Calculated properties

DFT (r2SCAN) gives N_B–O_N in h-boron nitride in P63/mmc (at the measured lattice, charge 0, Cs symmetry, atom: the defect's N, with 2 N as neighbours) a bond angle N-N-N of 115 degrees.